{"compound": "Ti substituting for Si at the coincidence interface of Si-terminated CoSi2(111) with Ti(0001)", "system": "one solute atom per 0.86 nm², matched at 7:12 surface cells, rotated by 10.9°, Ti strained by -2.2% and -2.2%", "method": "GGA-PBEsol", "remark": "not checked against measurements; an idealized interface, with no sites tried inside the Ti; the partner has distorted; the interface was relaxed in a higher electronic state", "energy change on moving the solute from a substitutional site in bulk CoSi₂ to the most stable segregation site [eV]": -0.37}
{"compound": "Mn replacing Si at the coincidence-lattice interface between Ru(0001) and Si-terminated CoSi₂(111)", "system": "one solute atom per 0.86 nm², matched at 7:13 surface cells, rotated by 5.2°, Ru strained by 2% and 2%", "method": "RPBE", "remark": "not checked against measurements; an idealized interface, with no sites tried inside the Ru", "energy change on moving the solute from a substitutional site in bulk CoSi₂ to the most stable segregation site [eV]": -0.08}
{"compound": "Sb substituting for Si at the coincidence CoSi₂–Ta interface (Si-terminated CoSi₂(111), bcc Ta(110))", "system": "substituting on the most compressed Si site, one solute atom per 1.22 nm², matched at 5:8 surface cells, rotated by 24.7°, Ta strained by 0.5% and -1.5%", "method": "r²SCAN", "remark": "not checked against measurements; an idealized interface, with no sites tried inside the Ta", "impurity segregation energy with respect to a substitutional lattice site in bulk CoSi₂ (negative if bound) [eV]": 0.42}
{"compound": "antimony substituting for Si at the coincidence-matched interface of Si-terminated CoSi₂(111) and two sheets of graphene", "system": "one solute atom per 1.10 nm², matched at 3:7 surface cells, rotated by 10.9°, graphene strained by 0.1% and 0.1%", "method": "r2SCAN+rVV10", "remark": "not checked against measurements; an idealized interface, with no sites tried inside the graphene", "energy change on moving the solute from a substitutional site in bulk CoSi₂ to the most stable segregation site [eV]": -2.13}
{"compound": "S-for-Co substitution at the fluorite CoSi₂ Σ3 (112)[1-10] STGB", "system": "one solute atom per 1.04 nm²", "method": "RPBE", "remark": "not checked against measurements", "energy change on moving the solute from a substitutional site in bulk CoSi₂ to the most stable segregation site [eV]": -0.41}
{"compound": "substitutional Zn on the Co site at the coincidence-site interface of Si-terminated CoSi₂(111) and Ta-terminated WC-structured TaN(0001)", "system": "substituting on the most compressed Co site, one solute atom per 0.86 nm², matched at 7:12 surface cells, rotated by 10.9°, TaN strained by -2.2% and -2.2%", "method": "r²SCAN", "remark": "not checked against measurements; an idealized interface, with no sites tried inside the TaN", "impurity segregation energy with respect to a substitutional lattice site in bulk CoSi₂ (negative if bound) [eV]": 0.49}